We ran PBE on ScNbO4 (Cmmm, orthorhombic) and found that its calculated density is 4.605 g/cm^3, its mean nearest-neighbour (NN) spacing is 2.008 angstrom, its unit cell dimension a is 6.708 angstrom, its lattice parameter b is 6.921 angstrom, its cell parameter along the c axis is 3.136 angstrom and its mean distance d_avg of the 6 nearest atoms from the Sc site is 2.120 angstrom.
When K2ClF (P4/mmm, tetragonal) is calculated with PBE, the calculated density is 2.020 g/cm^3, the mean nearest-neighbour (NN) spacing is 3.009 angstrom, the unit cell dimension a is 4.257 angstrom, the cell parameter along the c axis is 6.017 angstrom and the mean distance d_avg of the 6 nearest atoms from the K site is 3.010 angstrom.